First-principles data

Li₄MnVP₃O₁₂ (P1) by hybrid DFT (HSE06) → calculated band gap 2.56 eV
Ag₃VSe₄ (Imm2) by hybrid DFT (HSE06) → calculated band gap 0.00 eV
MoTiSe₄ (C2/m) by hybrid DFT (HSE06) → calculated band gap 0.00 eV
Pb₃Hg₃S₂Se₄ (P3̄m1), in the Pb₃Sn₃S₂Se₄ lattice by optB88-vdW → calculated band gap 0.00 eV
C₂H₉N₁₁O₈ (C2/c) by HSE06+D3(BJ) → calculated band gap 4.64 eV
scheelite-type NaO4I (I41/a), +1% biaxial strain in the (001) plane, other dimensions held by DFT (PBEsol) → calculated band gap 1.84 eV
TmMn₂Ge₂ (I4/mmm), (110) in-plane biaxial strain of -3% by HSE03 → calculated band gap 0.00 eV
Cd₂ZnS₂Te (P3m1), uniaxially strained by +0.75% along [11̄00] by HSE12s → calculated band gap 0.56 eV